Crystal	Symmetry	System	Functional	Remark	Result	experimental value
KSbO3	R-3, No. 148	(11-20) surface, 8.2 Å thick film	PBE+D3(BJ)	-	electron affinity 4.0 eV	-
HfZrTi2O8	Pmm2	neutral O vacancy (site 5 of 8), 24-atom cell	GGA-PBE	-	mean outward shift of the defect site's first shell of neighbours 0.037 Å; largest shift of a host atom 0.071 Å	-
diamond-cubic Ge	Fd-3m	(111) surface, 13.1 Å film, hydrogen-capped	LDA	-	calculated band gap 0.5 eV	-
NaCl-type NaI	-	(110) surface, 6.8 Å thick film	GGA-PBE	-	electron affinity 2.4 eV	NaI (Fm-3m): electron affinity = 1.5 eV
WCo3	Pm-3m, No. 221	(111) surface, 8.3 Å thick film	GGA-PBE	-	mean distance to the nearest neighbour 2.436 Å; distance between the film's outermost nuclei 6.220 Å; shortest distance between two atoms 2.426 Å	-
Ag3Cu3Sn2	Pmm2, No. 25	In atom occupying a Sn lattice site (site 1 of 2), x_In = 25%	r2SCAN+rVV10	-	density of states within about 0.4 eV of the Fermi level 0.263 states/eV per atom	-
Ti2CuAl	P4/mmm, No. 123	neutral Cu antisite on the Al site, 32-atom cell, μ_i = μ_i(pure element)	PET-OMat-S (machine-learned potential)	-	defect formation energy 0.8 eV	-
hexagonal close-packed Ni	-	(0001) surface, 4.0 Å thick film	GGA-PBEsol	-	net moment 0.7 μB/atom	-
ordered Mg0.5Zn0.5O	P4/mmm, No. 123	Sb atom occupying a Mg lattice site, substituted fraction x = 1/8	PET-OMat-S (machine-learned potential)	-	substitution energy 6.5 eV	-
Cs3Mg3Br5Cl4	P-1, No. 2	-	revTPSS	doubtful: it includes the strain energy of another functional's geometry	energy of mixing from CsMgCl3 and CsMgBr3 in the R-3m structure 4.114 meV/atom	-
WGeSi	Cmmm	-	vdW-DF2	doubtful: it includes the strain energy of another functional's geometry	energy of formation 0.4 eV/atom	-
ordered TiMo0.5W0.5Ge2Si2	C2, No. 5	-	r²SCAN	-	mean distance from Mo to its 14 nearest neighbours 2.875 Å; mean distance from W to its 14 nearest neighbours 2.875 Å	-
NiCu	P-6m2, No. 187	(11-20) surface, 4.9 Å thick film	GGA-PBEsol	-	surface energy 2.4 J/m2	-
ordered Mg0.6Zn0.4O	C2/m, No. 12	(100) surface, 8.7 Å thick film	LDA	-	electron affinity 4.1 eV	-
AgCuAu2Sn2	Immm	-	PET-MAD-S 1.6 (machine-learned potential)	-	shear modulus (Hill average) 22.44 GPa; Young's modulus (Hill average) 62.08 GPa; Poisson's ratio (Hill average) 0.384; longitudinal speed of sound in a polycrystal 3.212 km/s; transverse speed of sound in a polycrystal 1.396 km/s; elastic Debye temperature 175.0 K	-
marcasite-type RuAs2	Pnnm	-	GGA-PBEsol	-	energy of formation -0.4 eV/atom	-